Simulation summary

[LAK on r2SCAN geometries] amorphous Ga₂O₃, Ga atom (bonded to 4 O; 3.12 Å from the defect) at an O vacancy (charge +2; the missing O was bonded to 3 Ga; nearest metals Ga at 2.1 Å, Ga at 2.2 Å, Ga at 3.0 Å, Ga at 3.1 Å and Ga at 3.3 Å) (remark: such values missed their lab check; a learned potential made the glass): ⁷¹Ga quadrupole coupling constant (C_Q) = -16.6 MHz
[r2SCAN ΔSCF on r2SCAN+rVV10 geometries] Mo(110) (clean surface), surface Mo atom (bonded to 10 Mo, and to F of the adsorbate; 0.1 Å above the adsorbate-free surface's top heavy atom) beside intact adsorbed CH3F, areal coverage of 0.89 per square nanometer (remark: its lab check passed, but had no case like this): Mo 3d5/2 core-level binding energy (CLBE, Fermi-level reference, aligned to one measured peak) = 227.83 eV, Mo 3d5/2 chemical shift referenced to the substrate's own Mo 3d5/2 line = -0.06 eV, initial-state Mo 3d5/2 chemical shift referenced to the substrate signal = 0.09 eV, ΔBE_final(Mo 3d5/2) vs. substrate peak = -0.15 eV
[HSE06] ferroelectric orthorhombic HfO₂, titanium atom occupying a hafnium lattice site (Ti_{Hf}), charge +1, spin 1/2, about C1 symmetry, nucleus: Hf with 7 O at 2.09 to 2.23 Å, 2.13 Å from the atom with the most spin (remark: hardly checked against measurements for such a metal; a lower, rearranged state exists; the electron may be partly the host's own; the isotropic part lacks core polarization): isotropic component of the ¹⁷⁷Hf hyperfine tensor = -16.6 MHz, ¹⁷⁷Hf dipolar HFC A_dip (A∥ = A_iso + 2A_dip) = -0.54 MHz
[rev-vdW-DF2] β-Si3N4(0001) with 6.0 NH2 and 6.0 NH per nm², band of the bend of NH bonded to Hf and Si (one mode per cell) at the reacting site after the step N-Hf(NH2)(NEtMe)2* + NH3 → N-Hf(NH2)2(NEtMe)* + HNEtMe (earlier: Hf(NEtMe)4 binds at N-H and loses NEtMe as HNEtMe, then NH3 replaces the grafted group's NEtMe with NH2, releasing HNEtMe), 1.5 nm² cell (remark: not checked against measurements; the product may have lower forms): out-of-plane IR intensity per cell = 84 km/mol
[r2SCAN molecular dynamics] bare amorphous Al2O3, recoil ejection of Al from the surface, kick along the outward normal to the Al atom, which has 4 Al-O bonds to the surface and lies 1.23 Å below the highest atom, 1.11 nm² cell at 0 K, one trajectory after a recoil of 19.55 eV (remark: a learned potential made the glass): Al rise (t = 4.62 fs) = 0.54 angstrom, Al rise (t = 9.54 fs) = 1.07 angstrom, Al rise (t = 14.04 fs) = 1.52 angstrom, Al rise (t = 20.08 fs) = 2.05 angstrom, Al rise (t = 27.04 fs) = 2.58 angstrom, Al rise (t = 33.41 fs) = 3.03 angstrom
[HSE06-D3(BJ)//r2SCAN+rVV10] bare (111) facet of bixbyite-structured Y₂O₃, reaction Y* + TiF4(g) → [1 Ti in Y's place, with 1 F adsorbed]* + YF3(g) at a top Y atom (originally bonded to 5 O), 1.94 nm² slab cell (remark: not checked against measurements): conversion reaction energy = -0.43 eV
[PBEsol on r2SCAN geometries] cubic ScAl (Pm-3m, No. 221), vacancy-assisted potassium migration, at a Sc lattice site with a paired Sc vacancy, rich limits bounded by the pure elements or by spontaneously forming vacancies, no competing compounds included (remark: the same calculation in r2SCAN missed its lab check; the whole cell distorts, so it may depend on the cell's size; may not be converged with the cell's size; an upper bound; diffusion in real samples may be far faster): activation energy of diffusion with equilibrium vacancies, Sc-rich = 3.04 eV, activation energy of diffusion with equilibrium vacancies, Al-rich = 2.11 eV
[RPBE] a Si dangling bond (backed by two Si and one O) near the interface of HfO2 on Si(001), 0.4 Å into the Si from interface 1, the upper (001) face of Si against HfO2, total charge 0, reaction: Si• + H2S → Si-SH + H (remark: one path at one site in one model; the bonds that change differ from those named; the released atom ends up bonded, not free; not checked against measurements): relative energy of the transition state (zero: separated neutral dangling bond and H₂S gas molecule) = 1.28 eV, EFS − E(DB⁰) − E(H₂S, gas) = 1.07 eV
[r2SCAN+rVV10] OH/H-terminated Ge(100)-(2×1) (one of each per dimer, all OH on the same side of the dimer row), band of the rock of CH3 bonded to C (mixed with the rock of CH2 bonded to C and N; the lower in wavenumber of 2 such; one mode per cell) at the reacting site after the step O-H* + Hf(NEtMe)4 → O-Hf(NEtMe)3* + HNEtMe, 1.3 nm² per periodic cell (remark: not checked against measurements; the product may have lower forms): out-of-plane IR intensity per cell = 0.0 km/mol
[HSE06] zinc-blende GaAs (F-43m, No. 216), palladium atom occupying a gallium lattice site (Pd_{Ga}), charge -1, spin 1, about C3v symmetry, nucleus: As with 3 Ga at 2.42 to 2.45 Å and 1 Pd at 2.44 Å, 2.44 Å from the atom with the most spin, mean of 3 alike (remark: the ground state is unsure; sensitive to the k-mesh; the isotropic part lacks core polarization; in a test radical the isotropic part was over 25% off the all-electron value): isotropic part of the ⁷⁵As hyperfine interaction = 151 MHz, axial component T of the As-75 hyperfine tensor (A∥ = a_iso + 2T) = 33.3 MHz
[HSE06] an O vacancy near the interface of monoclinic ZrO2(001) on amorphous SiO2, 1.9 Å into the amorphous SiO2 from interface 2, at a site bonded to 2 Si (remark: one site in one model): total spin magnetization in charge state +2 = 0.00 Bohr magnetons, closest Si–Si distance across the vacancy at charge +2 = 4.97 angstrom
[r2SCAN+rVV10] monoclinic ZrO₂(-111) hydroxylated to 4.5 bridged OH groups/nm², surface O atom (bonded to H and Zr, and to Hf of the adsorbate; 0.4 Å above the adsorbate-free surface's top heavy atom) beside intact adsorbed HfCp(NMe2)3, areal coverage of 0.75 per square nanometer (remark: partly dissociated, with a bond stretched by over 18%; at best metastable, as a reacted form is lower; a bond of the surface opens): oxygen–hydrogen bond length = 0.98 angstrom, oxygen–zirconium bond length = 2.11 angstrom, r(O_surf–Hf_ads) = 2.09 angstrom
[r²SCAN] trigonal W₂C (P-31m, No. 162), O bound to the C vacancy, most stable C vacancy site, O with 4 W and 2 C neighbors (remark: rough, from a coarse k-mesh): relaxation volume = 2.6 Å3
[DD-RSH-CAM] YAG (Y₃Al₅O₁₂) (Ia-3d, No. 230), copper atom occupying an yttrium lattice site (Cu_{Y}) (remark: this method missed its lab check on levels): no-phonon line energy for electron trapping by the defect in charge state 0 = 5.47 eV, relaxation energy for electron capture in charge state 0 = 1.58 eV, average phonon energy for electron capture in charge state 0 = 68 meV, lower-bound estimate of the Huang–Rhys parameter S for electron trapping in charge state 0 = 23.4, classical NMP barrier (e⁻ capture, initial charge state 0) = 2.39 eV, emission peak energy for radiative electron capture in charge state 0 = 3.89 eV
[HSE06 on r2SCAN geometries] a-InGaZnO (In:Ga:Zn = 1:1:2), O atom (bonded to 1 In, 1 Ga and 1 Zn; 1.57 Å from the defect) at interstitial H (charge +1; as a hydroxyl; nearest metals Ga at 2.5 Å, Zn at 2.6 Å, Ga at 2.7 Å, In at 2.7 Å and In at 2.8 Å) (remark: such values missed their lab check; a learned potential made the glass; includes a lasting rearrangement of the glass; the sign means little, as η is near 1): ¹⁷O C_Q = 3.27 MHz
[RPBE] P diffusion along the coincidence interface of Cu(111) with β-Si₃N₄(0001), commensurate 9:1 interface supercell, rotated 0°, Si₃N₄ strained -0.3%/-0.3% (remark: the same calculation in r2SCAN missed its lab check; an idealized interface): E(substitutional P) − E(most stable P state there) = 0.00 eV, excess energy of the P_Cu–V_Cu defect complex over the most favorable P state there = 0.42 eV, relative energy of the P interstitial or interstitialcy, referenced to the most stable P state there = 0.07 eV
[PBEsol] La-doped rutile TiO₂ with 2 La replacing Ti and 2 interstitial Li per 8 formula units, lowest-energy configuration found, relaxed to zero stress, space group P1, parent rutile axes with a ≤ b (remark: not checked against measurements; the rutile cell is partly reconstructed): a-axis length = 5.127 angstrom, length of lattice vector b = 5.189 angstrom, c-axis length = 3.173 angstrom, cell volume per formula unit = 40.07 Å3, greatest deviation of any interaxial angle from 90° = 13.6 degrees
[transition-state theory on RPBE with r2SCAN+rVV10's prefactor] individual Al adatom at the Ir(111) B-step with triangular microfacets (remark: the same calculation in r2SCAN+rVV10 missed its lab check on barriers): rate constant k(25 °C) per path for descent of the step by hopping = 6.6e+07 s⁻¹, rate constant k(100 °C) per path for descent of the step by hopping = 6e+08 s⁻¹, rate constant k(250 °C) per path for descent of the step by hopping = 7.3e+09 s⁻¹, rate constant k(400 °C) per path for descent of the step by hopping = 3e+10 s⁻¹
[r²SCAN] hexagonal SiC (P6₃mc, No. 186), mode I cleavage on (10-10), 6H polytype, a cut that shares one atomic plane's atoms between the two sides, with Si and C outermost on both sides (remark: not checked against measurements; this cut was chosen for its relaxed work, and a flat one may break fewer bonds): peak tensile stress in unrelaxed cleavage = 57.2 GPa, separation δ at maximum traction = 0.54 angstrom
[G0W0@ωB97X-D3(BJ)//ωB97X-D3(BJ)] gaseous Hf(NEt2)3, name: tris(diethylamido)hafnium (remark: not checked against measurements): ionisation energy of occupied level 7, counted from the highest, degenerate levels grouped = 12.4 eV, ionisation energy of occupied level 8, counted from the highest, degenerate levels grouped = 12.9 eV, ionisation energy of occupied level 9, counted from the highest, degenerate levels grouped = 13.3 eV, ionisation energy of occupied level 10, counted from the highest, degenerate levels grouped = 13.6 eV, ionisation energy of occupied level 11, counted from the highest, degenerate levels grouped = 14.1 eV, ionisation energy of occupied level 12, counted from the highest, degenerate levels grouped = 14.3 eV
[rev-vdW-DF2//r2SCAN+rVV10] clean (10-10) facet of wurtzite-structure ZnO, ligand transfer O* + SOBr2 → O-SOBr* + Br*, which hands Br to a top Zn atom (originally bonded to 3 O), 1.34 nm² slab cell (remark: not checked against measurements): ΔE (separated reactants → product, best site) = -2.72 eV
[PBE0-D3(BJ)/SMD//B3LYP-D4] the aqueous cleavage of the Si-O bond of Si(CH3)(OH)2-OSiH3 (a cluster model of a low-k organosilicate) by acid hydrolysis with H3O⁺, 6 further explicit waters, etchant at 1 mol/L, associative path (remark: this method missed its lab check; the change with temperature is unreliable; probably too high, as the hydronium must stay beside the bond): log10 of the Eyring rate constant per bond (s⁻¹) at 80 °C and 1 M etchant = -0.3, log10 of the Eyring rate constant per bond (s⁻¹) at 160 °C and 1 M etchant = 0.5
[LAK on r2SCAN geometries] AlSb (F-43m) with C replacing 3.12% of the Al atoms (5.4×10²⁰ cm⁻³), ordered doping with neutral centers, lattice parameters constrained to undoped r2SCAN+rVV10 values, excluding spin-orbit coupling (remark: not checked against measurements): atom-projected weight of C at the conduction band edge EC = 5.1 %, CBM spin splitting (minority − majority) = 0.042 eV
[transition-state theory on RPBE//r2SCAN+rVV10] a-Si₂N₂O (1.7 NH₂ nm⁻², 3.4 OH nm⁻², 3.4 NH nm⁻²), etch step (*NH)2(*O)Si(OH) + HCl(g) → (*NH)2SiCl(OH) + *OH (HCl breaking the Si-O back bond), 1.18 nm² slab cell, reaction at the Si with starting bonds of 1.62 and 1.66 Å to O and 1.70 and 1.73 Å to N, of which the 1.66 Å one is cleaved (remark: r2SCAN+rVV10 missed its lab check on barriers; a higher saddle may lie on the way; its edge-sharing tetrahedra may be unusually reactive; one patch of a glass that a learned potential made; one site of one small amorphous model; the saddle covers only a later part of the step; the surface is metastable, as it has a lower form): log base 10 of the number of barrier crossings per second per open site from the gas at 250 °C and 1 Torr = -13.3, log base 10 of the number of barrier crossings per second per open site from the gas at 600 °C and 1 Torr = -6.8